Calculated properties

We ran r2SCAN on HSE06 geometries on a vacancy–H defect pair (V_B–H_i) in cubic BN (charge 0, spin 1, about C3v symmetry, nucleus: B with 4 N at 1.51 to 1.58 Å, 1.51 Å from the atom with the most spin, mean of 3 alike) and found that its boron-11 quadrupole coupling constant (QCC) is -0.44 MHz and its net unpaired spin inside the atomic Voronoi polyhedron is -0.009 electrons.
When a B–O defect pair (B_C–O_C) in diamond (C) (charge -2, spin 1/2, about C1 symmetry, nucleus: B with 1 O at 1.44 Å and 3 C at 1.57 to 1.61 Å, part of the defect, 2.77 Å from the atom with the most spin) is calculated with r2SCAN on HSE06 geometries, the boron-11 quadrupole coupling constant (QCC) is 1.67 MHz and the net unpaired spin inside the atomic Voronoi polyhedron is 0.000 electrons.
We ran r2SCAN on HSE06 geometries on a B–Mg defect pair (B_Si–Mg_Si) in 4H-SiC (4H polytype, charge -2, spin 1/2, on the quasi-cubic site of Si and the quasi-cubic site of Si, about C1 symmetry, nucleus: B with 4 C at 1.67 to 1.78 Å, part of the defect, 1.67 Å from the atom with the most spin) and found that its boron-11 quadrupole coupling constant (QCC) is -0.53 MHz and its net unpaired spin inside the atomic Voronoi polyhedron is -0.010 electrons.
We ran r2SCAN on HSE06 geometries on a B–H defect pair (B_Mg–H_i) in MgO (charge +1, spin 1/2, about Cs symmetry, nucleus: B with 3 O at 1.47 to 1.51 Å, 1 H at 1.56 Å and 3 Mg at 2.49 to 2.52 Å, part of the defect and with the most spin) (remark: this charge is never the stable one) and found that its boron-11 quadrupole coupling constant (QCC) is -0.72 MHz and its net unpaired spin inside the atomic Voronoi polyhedron is 0.334 electrons.
We ran r2SCAN on HSE06 geometries on a B–Mg defect pair (B_Si–Mg_Si) in β-Si3N4 (charge -2, spin 1/2, about Cs symmetry, nucleus: B with 4 N at 1.56 to 1.63 Å, part of the defect, 1.56 Å from the atom with the most spin) and found that its boron-11 quadrupole coupling constant (QCC) is 0.40 MHz and its net unpaired spin inside the atomic Voronoi polyhedron is -0.013 electrons.